First-principles data

According to DFT (PBEsol), Li4Se3S (P3m1) (+1.8% shear strain between [0001] and [11-20]) (remark: without LO-TO splitting) has a highest zone-center phonon frequency of 343 cm⁻¹.

At the DFT (PBEsol) level, Cu2Ga2STe3 (C2) (+1% biaxial strain in the (001) plane) (remark: without LO-TO splitting) shows a highest zone-center phonon frequency of 297 cm⁻¹.

According to HISS, VGeO4 (I-4) (-3% uniaxial strain along [001]) (remark: without LO-TO splitting) has a highest zone-center phonon frequency of 1024 cm⁻¹.

At the DFT (PBEsol) level, HgSb2S2Cl2 (C2/m) (on the lattice of HgSb2Se2Cl2) (remark: without LO-TO splitting) shows a highest zone-center phonon frequency of 294 cm⁻¹.

According to DFT (PBEsol), KAlGeO4 (I-4) (on the lattice of KAlSiO4) (remark: without LO-TO splitting) has a highest zone-center phonon frequency of 905 cm⁻¹.

According to PET-OMat-S (machine-learned potential), MoAu3 (Pmmn) (remark: without LO-TO splitting) has a highest zone-center phonon frequency of 173 cm⁻¹.

At the DFT (PBEsol) level, YRuRhAs2 (I-4m2) (remark: without LO-TO splitting) shows a highest zone-center phonon frequency of 290 cm⁻¹.

According to r2SCAN meta-GGA, Si2CGe (Fmm2) (-0.8% uniaxial strain along [001]) (remark: without LO-TO splitting) has a highest zone-center phonon frequency of 697 cm⁻¹.